Simulation summary

We ran RPBE//r2SCAN+rVV10 on the reaction Ru(CO)3(dmbd·H)* + H2 → Ru(CO)2(dmbd·H)(H2)* + CO on TiN(111), with a full layer of O in the places of the next N, and H on one O in three, carrying the product of O-H* + Ru(dmbd)(CO)3 → O-Ru(CO)3(dmbd·H)* (0.93 nm² supercell) (remark: not checked against measurements) and found that its apparent barrier (transition state vs. separated reactants) is 0.12 eV and its energy of the separated products relative to the separated reactants is -0.13 eV.